First-principles data

formula & system & theory & remark & energy of the transition state relative to the gas-phase reactant [eV] \\
\hline
reaction H2* → 2 H* on Ru(0001) precovered with 1.3 cymene per nm² & 1.59 nm² cell, cymene: p-cymene & r2SCAN+rVV10//rev-vdW-DF2 & the same calculation in rev-vdW-DF2 missed its lab check on clean surfaces' barriers; any barrier to entering the layer is left out; the top lies below the separated reactants or products & -0.64 \\
adsorbed HCHO → adsorbed CH2 + adsorbed O on Rh(111) bearing 2.5 Me-amd ligands per nm² & 1.57 nm² cell, Me-amd: N,N'-dimethylacetamidinate & optB88-vdW//rev-vdW-DF2 & the same calculation in rev-vdW-DF2 missed its lab check on clean surfaces' barriers; any barrier to entering the layer is left out & -0.08 \\
dissociation of adsorbed MoOCl4 into adsorbed MoOCl3 and Cl on O-precovered Mo(321) (10.8 O atoms per nm²) & 1.11 nm² surface supercell & r2SCAN+rVV10//rev-vdW-DF2 & the same calculation in rev-vdW-DF2 missed its lab check on clean surfaces' barriers; the barrier may be too high, as the path starts above the reactants' lowest state; the layer rearranges into a higher form than its reference, and a lower one may exist; any barrier to entering the layer is left out & -2.98 \\